Compound	Symmetry	Functional	Remark	Result
hexagonal TaSi2 (10-10) contact on cubic CsPbF3 (110)	-	r²SCAN+rVV10 with HSE06 band edges	this method failed a lab check: a barrier's change between two metals on one substrate	electron barrier 0.70 eV
V-Co-Ir compound VCoIr	P6_3/mmc	r2SCAN meta-GGA	-	field gradient Vzz (Ir) -15.1 ×10²¹ V/m²; field gradient's asymmetry (Ir) 0.00; quadrupole coupling size (Ir) 297 MHz; highest NQR line (Ir) 149 MHz
La6In2C	Fm-3m	r2SCAN meta-GGA	-	nearest neighbours (La–C) 2.52 Å; nearest neighbours (La–In) 3.65 Å
strontium palladium titanium oxide Sr4PdTi3O12	P-1	r²SCAN+SOC	The undoped crystal's own electrons and holes change the coefficient by 10 μV/K or more up to 10¹⁹ per cm³ at 900 K, and the second set's often at heavier doping and lower temperature too. Those values hang on the gap, and on giving electrons and holes the same relaxation time. r2SCAN usually makes a gap too narrow	undoped Seebeck coefficient (third, 600 K) 158 μV/K